HSE06 (partly with r2SCAN force constants) + T-matrix and Boltzmann transport gives a Ba substitutional on Si in 4H-carborundum (4H polytype, quasicubic silicon site, -2 charge state, defect density 1 × 10²⁰ cm⁻³, without phonon-electron scattering, orientational average) (remark: the same calculation in r2SCAN missed its lab check on dopants that give free carriers; the defect's scattering is probably a little low; from a small supercell, whose images affect the defect strongly) a κ_lat at 300 K with the defect modeled as a pure force-constant perturbation of 184 W m-1 K-1.